DFT results

1. amorphous InGaZnO4 cooled from the melt at 3 K/ps, O atom (neighbours Ga at 1.94 Å (which has 5 O), Ga at 1.99 Å (5 O), In at 2.24 Å (5 O), In at 2.30 Å (6 O); 1.74 Å from the defect) at an O vacancy (charge +2; the missing O was bonded to 3 Ga; nearest metals Ga at 1.7 Å, Ga at 2.1 Å, Ga at 2.7 Å, Ga at 2.7 Å and In at 3.3 Å): r²SCAN ΔSCF (remark: not checked against measurements; a learned potential made the glass; includes a lasting rearrangement of the glass; without the cell's charged background, about 0.2 eV higher per unit of positive charge) core-level O 1s binding-energy shift (relative to its element's mean in the defect-free film) 0.01 eV